Compound & Case & Theory & Remark & Result \\
\hline
amorphous In-Ga-Zn-O (In:Ga:Zn = 1:1:4) & Ga atom (bonded to 4 O; 3.49 Å from the defect) at an O vacancy (charge 0; the missing O was bonded to 3 Zn; nearest metals Zn at 1.6 Å, Zn at 1.7 Å, Zn at 2.1 Å, Zn at 3.0 Å and Zn at 3.0 Å) & DFT-r2SCAN & such values missed their lab check; a learned potential made the glass & quadrupole coupling C_Q of ⁷¹Ga -12.0 MHz; field-gradient asymmetry η 0.65 \\
amorphous In-Ga oxide (In:Ga = 1:5) & Ga atom (neighbours O at 1.82, 1.86 and 2.01 Å; H at 1.52 Å; nearest metal Ga at 2.97 Å; 1.52 Å from the defect) at interstitial H (charge -1; as H on metal; nearest metals Ga at 1.5 Å, Ga at 2.2 Å, Ga at 2.6 Å, Ga at 3.2 Å and Ga at 3.3 Å) & DFT-r2SCAN & such values missed their lab check; a learned potential made the glass; usually not the lowest form at this charge & quadrupole coupling C_Q of ⁷¹Ga 33.7 MHz; field-gradient asymmetry η 0.59 \\
a-GaZnO (Ga:Zn = 1:1) & Ga atom (bonded to 4 O; 3.62 Å from the defect) at an O vacancy holding one H (charge -1; as H on metal; the missing O was bonded to 1 Ga and 3 Zn; nearest metals Zn at 1.7 Å, Zn at 1.9 Å, Ga at 2.2 Å, Zn at 2.6 Å and Ga at 3.2 Å) & HSE06 on r2SCAN geometries & such values missed their lab check; a learned potential made the glass; metals trap two of the electrons & quadrupole coupling C_Q of ⁷¹Ga 17.5 MHz \\
a-InGaO (In:Ga = 1:2) & Ga atom (bonded to 5 O at 1.83 to 2.11 Å), quenched structure 6, no defects & LAK on r2SCAN geometries & such values missed their lab check; a learned potential made the glass & quadrupole coupling C_Q of ⁷¹Ga -26.2 MHz \\